{"compound": "the aqueous cleavage of the Si-O bond of Si(OH)2F-OSi(OH)3 (a cluster model of SiO2) by two HF", "system": "3 further explicit waters, etchant at 1 mol/L, its parts already together, associative path", "method": "ωB97M-V/C-PCM//B3LYP-D4", "remark": "this method missed its lab check", "maximum Gibbs energy rise from the reactants or any minimum to a later transition state at 25 °C [kJ mol⁻¹]": 49.7, "log10(k_Eyring/s⁻¹) per bond at 25 °C with 1 mol/L pre-associated etchant": 4.1}
{"compound": "water attack on B(OH)₂–OSi(OH)₃ with B–O bond rupture in the aqueous phase (molecular model of borosilicate glass)", "system": "associative mechanism, in pure water, 3 extra water molecules treated explicitly", "method": "r2SCAN-D4/SMD//B3LYP-D4", "remark": "this method missed its lab check", "maximum Gibbs energy rise from the reactants or any minimum to a later transition state at 25 °C [kJ mol⁻¹]": 41.6, "lg(k/s⁻¹) per bond from Eyring theory in pure H2O at 25 °C": 5.5}
{"compound": "breaking of the Si-N bond by H₂F₃⁻(aq) in SiN_x modeled as the cluster SiF₃-NHSiH₃", "system": "3 added explicit waters, c(etchant) = 1 mol/L, along the associative path", "method": "r2SCAN-D4/SMD//B3LYP-D4", "remark": "this method missed its lab check; ωB97M-V's Si-N barriers are far below those from measured etch rates", "maximum Gibbs energy rise from the reactants or any minimum to a later transition state at 25 °C [kJ mol⁻¹]": 38.2, "log10 of the per-bond transition state theory rate in s⁻¹ at 25 °C in 1 M etchant": 6.1}
{"compound": "Si–C bond cleavage in the SiC or SiCO cluster model Si(OH)₃-CH₂CH₂SiH₃ by HF₂⁻ in aqueous solution", "system": "3 additional explicit water molecules, 1 M etchant, direct pathway without adduct formation", "method": "LC-ωPBE-D3(BJ)/SMD//B3LYP-D4", "remark": "this method missed its lab check", "maximum Gibbs energy rise from the reactants or any minimum to a later transition state at 25 °C [kJ mol⁻¹]": 166.4, "log10 of the per-bond transition state theory rate in s⁻¹ at 25 °C in 1 M etchant": -16.4}